Calculated properties

Compound; Space group; Case; Functional; Remark; Result
4H-silicon carbide; -; C-Mg pair (C_Si–Mg_Si), 4H polytype, charge -2, on the Si site with 4 C at 1.88 to 1.89 Å, atom: C with 3 Si at 1.80 to 1.81 Å and 1 Mg at 2.08 Å, 2.1 Å from the defect; PBEsol ΔSCF on r2SCAN geometries; such values missed their lab check; "carbon 1s core-electron binding energy minus its value at the same site in the defect-free lattice -1.94 eV; C 1s XPS chemical shift vs. the mean of all carbon sites in the defect-free crystal -1.97 eV"
amorphous GaZnO_x (Ga/Zn = 1/5); -; "metal with a share of the trapped electrons at interstitial H (charge -1; with two electrons trapped on metals)"; HSE06 on r2SCAN geometries; "such values missed their lab check; a learned potential made the glass; most sites may ionize in a larger cell; most sites include a lasting rearrangement of the glass; most sites are probably less stable than at charge +1"; "⁶⁷Zn nuclear quadrupole coupling constant C_Q (mean absolute value, 42 sites with Zn in that position) 26.0 MHz; smallest absolute ⁶⁷Zn quadrupole coupling constant C_Q among 42 sites occupied by Zn 6.1 MHz; largest absolute ⁶⁷Zn quadrupole coupling constant C_Q among 42 sites occupied by Zn 44.4 MHz; 1σ variation over 42 Zn sites in the unsigned ⁶⁷Zn NMR quadrupolar coupling C_Q 9.7 MHz; mean magnitude of the nuclear quadrupole coupling constant C_Q of ⁶⁷Zn over the 9 sites bonded to 2 O 40.1 MHz; mean magnitude of the nuclear quadrupole coupling constant C_Q of ⁶⁷Zn over the 33 sites bonded to 3 O 22.1 MHz"
corundum (alumina); -; Si-Zn pair (Si_Al–Zn_Al), charge 0, atom: O with 1 Si at 1.82 Å, 2 Al at 1.84 to 1.88 Å and 1 Zn at 2.25 Å, 1.8 Å from the defect; r2SCAN ΔSCF; such values missed their lab check; "binding-energy shift of the O 1s photoemission peak from its position in the defect-free material -0.04 eV; initial-state component of the oxygen 1s XPS chemical shift, referenced to the defect-free host 0.09 eV; final-state contribution to the O 1s core-level shift relative to the perfect crystal -0.13 eV"
HfO2(-111) (monoclinic, clean surface); -; "surface O atom (bonded to 2 Hf, and to Si of the adsorbate; 0.1 Å above the adsorbate-free surface's top heavy atom) beside reacted SiH3Cl (split into SiH3 (on O) and Cl (on Hf)), coverage 0.76 × 10¹⁴ cm⁻²"; PBEsol ΔSCF on r2SCAN+rVV10 geometries; "its lab check passed, but had no case like this; other products may be lower"; "O 1s binding energy (referenced to the vacuum level of the adsorbate-free surface, calibrated to one measured line) 536.58 eV; EB(O 1s) − EB(substrate O 1s) 0.93 eV"
w-aluminum nitride; -; Ca-on-Al substitution (Ca_Al), charge 0, spin 1/2, about Cs symmetry, nucleus: Al with 4 N at 1.88 to 1.90 Å, 3.27 Å from the atom with the most spin; PBEsol on HSE06 geometries; -; "²⁷Al nuclear quadrupole coupling constant (NQCC) 1.73 MHz; net unpaired spin inside the atomic Voronoi polyhedron 0.000 electrons"
gaseous Zn(OSiMe3); -; name: (trimethylsiloxo)zinc; binary-encounter-Bethe (BEB) theory on G0W0 levels//ωB97X-D3(BJ); not checked against measurements; electron energy at the peak of the ionisation cross section 75 eV
cubic tungsten; Pm-3n, no. 223; interstitial Ag (Ag_i); r2SCAN; not checked against measurements; heat of solution of Ag from bulk silver 9.76 eV
wurtzite gallium nitride; P63mc, no. 186; Ag-on-Ga substitution (Ag_Ga), charge q = 0, electron spin 1, symmetry ≈ Cs; r2SCAN on HSE06 geometries; -; "summed spin population Σρ(Ag) 0.45 electrons; summed spin population Σρ(Ga) 0.00 electrons; summed spin population Σρ(N) 1.55 electrons"
polar orthorhombic (Pca21) ZrO2 with La on 6.25% of the cation sites and Nb on 6.25% of the cation sites; -; (001) film at 0% biaxial strain, one quasi-random Zr28La2Nb2O64 cell, uniform polarization reversal with the polar and spacer layers swapping roles; r2SCAN+rVV10; -; "mean anion shift relative to the cation sublattice 0.557 Å; mean effective charge of an anion over its switching displacement -1.98 e"
rhombohedral BaTiO3; R3m; interstitial Mo; r2SCAN; this charge state isn't settled; nearest-neighbor Mo-O distance (charge state 0) 2.13 Å
a 4-atom Nb cluster on bare ZrN(100); -; lowest heaped or upright form; r2SCAN+rVV10; the program warned about an electronic state; "shortest Nb-Nb distance in the cluster 2.17 Å; shortest distance to a surface N atom 2.09 Å; net Bader charge of the cluster -0.07 e; net spin magnetization of the cluster by Hirshfeld partitioning 0.9 μ_B; adhesion energy of the cluster to the support, without cluster relaxation energy (positive = attractive) 7.62 eV"
excess Na atom in non-crystalline Ru50Ti50; -; geometry-optimized from the largest cavities, site average; r2SCAN; "this method missed its lab check; a learned potential made the glass; single hops understate the barrier to diffusion"; lowest single-hop migration barrier 0.77 eV
zinc-blende Ge0.5Si0.5; -; Rh-on-Si substitution (Rh_Si); DD-RSH-CAM; unreliable, as a larger cell changes the relaxation energy greatly; reorganisation energy λ for electron capture by a centre of charge +1 0.16 eV
α-quartz silica; P3221, no. 154; Hf-P pair (Hf_Si–P_Si), charge 0, spin 1/2, about C1 symmetry, nucleus: Si with 4 O at 1.61 to 1.62 Å, 3.04 Å from the atom with the most spin; DD-PBE0 on HSE06 geometries; this charge is never the stable one; net unpaired spin inside the atomic Voronoi polyhedron 0.012 electrons
O on N's site beside O on N's site in free-standing monolayer h-BN; -; -; dielectric-dependent range-separated hybrid r2SCAN; such values missed their lab check; "(+2/+1) charge transition level above the VBM 2.03 eV; ε(+2/+1) vs. vacuum -5.82 eV; (+1/0) charge transition level above the VBM 3.76 eV; ε(+1/0) vs. vacuum -4.09 eV; (0/-1) charge transition level above the VBM 6.81 eV; ε(0/-1) vs. vacuum -1.04 eV"
transition state of the gas-phase oxidative addition Rh(hfac)(CO)2 + SiH2Cl2 → RhH(SiHCl2)(hfac)(CO)2; -; "singlet path; hfac: hexafluoroacetylacetonate"; ωB97X-D3(BJ); -; "abs(ν_imag) 115 1/cm; Hirshfeld fragment charge (first reactant) 0.07 e"
amorphous InGaO_x (In/Ga = 1/2); -; "Ga atom (bonded to 4 O; 3.22 Å from the defect) at an O vacancy holding one H (charge +1; as H on metal; the missing O was bonded to 1 In and 2 Ga; nearest metals Ga at 1.7 Å, In at 2.0 Å, Ga at 2.6 Å, Ga at 3.3 Å and In at 3.4 Å)"; r2SCAN; "not checked against measurements; a learned potential made the glass; without the cell's charged background, about 0.2 eV higher per unit of positive charge; with the core hole its sign may differ"; "Ga 1s XPS binding energy shift (initial-state approximation) referenced to the mean of all Ga sites in the defect-free film -0.24 eV; initial-state Ga 1s core-level shift (CLS) from the same atom's binding energy in the pristine structure -0.02 eV"
N on O's site near the interface of amorphous Al2O3 on amorphous InGaZnO4; -; 5.2 Å into the amorphous Al2O3 from interface 2, at a site bonded to 3 Al; HSE06; "one site in one model; one charge is only metastable; a nearby site is lower; a lower state of another sort isn't counted; includes a wider rearrangement of the stack; not converged with the cell's size; an unsure charge correction; this method missed its lab check; includes rebonding"; "vertical CTL (+3 → +4) referenced to the VBM of a-InGaZnO4 0.64 eV; E_relax after vertical transition (+3 → +4) 2.39 eV; total mass-weighted displacement, +4/+3 5.1 amu^½ Å"
amorphous Ga-Zn oxide (Ga:Zn = 2:1); -; "O atom (neighbours Ga at 1.84 Å (which has 5 O), Ga at 1.86 Å (4 O), Ga at 1.96 Å (3 O); 2.85 Å from the defect) at an O vacancy (charge 0; the missing O was bonded to 3 Ga; nearest metals Ga at 1.5 Å, Ga at 1.9 Å, Ga at 2.2 Å, Ga at 3.1 Å and Zn at 3.4 Å), 1 eV broadening, energy scale calibrated to ZnO's measured peak"; LAK with a full core hole on r2SCAN geometries; "such values missed their lab check; a learned potential made the glass; includes a lasting rearrangement of the glass"; "onset energy of the oxygen K-edge NEXAFS spectrum at the 0.25 Mb level 532.80 eV; normalized first moment of the O K-edge XAS spectrum over 528–548 eV 538.74 eV; photon energy of the 1st of 3 absorption maxima at the oxygen K edge 535.4 eV; E_peak (O K-edge XAS, 2nd of 3 peaks) 538.6 eV; energy of the 3rd of 3 peaks in the O K-edge XAS spectrum 544.3 eV"
the product complex of the gas-phase ligand exchange WH3F3 + SiH4 → WH4F2 + SiH3F; -; singlet; PBE0-D3(BJ)//ωB97X-D3(BJ); not checked against measurements; enthalpy at 298 K with respect to the infinitely separated reactants 1.9 kJ/mol
Ge(100)-(2×1), with one OH and one H on each dimer, and every OH on the same side of the row; -; "band of the Ge-O stretch of O bonded to Ge and Hf (mixed with the Hf-O stretch of O bonded to Ge and Hf; one mode per cell) at the reacting site after the step O-H* + HfCl4 → O-HfCl3* + HCl, 1.3 nm² cell"; r2SCAN+rVV10; the product may have lower forms; relative weight of the specified vibration in the band 57 %
the reaction Si2H6* → SiH3SiH2* + H* on Si-terminated tetragonal MoSi2(112) precovered with 16.9 F per nm²; -; 1.24 nm² cell; harmonic transition-state theory on r2SCAN+rVV10//rev-vdW-DF2; "the same calculation in rev-vdW-DF2 missed its lab check on clean surfaces' barriers; the layer has a lower arrangement that the search missed; the surface itself rearranges; the layer rearranges into a higher form than its reference, and a lower one may exist; may include a further rebuilding of the surface"; log10(reaction probability per collision from the gas) at 300 °C, site blocking by the layer ignored -10.7
orthorhombic ordered Mg0.5Zn0.5O; Pmc21, no. 26; Ir-on-Zn substitution (Ir_Zn), chemically ordered alloy; HSE06; "spin-orbit coupling matters here, and is left out; less sure for a partly filled d or f shell; the host's gap may be too narrow"; "(+3/+2) charge transition level above the VBM 0.69 eV; (+3/+2) charge transition level below the CBM 3.18 eV; (+2/+1) charge transition level above the VBM 1.70 eV; (+2/+1) charge transition level below the CBM 2.16 eV; (+1/0) charge transition level above the VBM 2.90 eV; (+1/0) charge transition level below the CBM 0.96 eV"
InP(110) (clean surface); -; O atom (bonded to P and In of the surface) of reacted RuO4 (split into O3Ru (on In and P) and O (on In and P)), coverage 0.68 × 10¹⁴ cm⁻²; HSE06 ΔSCF on r2SCAN+rVV10 geometries; "its lab check passed, but had no case like this; other products may be lower"; O 1s binding energy (referenced to the vacuum level of the adsorbate-free surface, calibrated to one measured line) 536.12 eV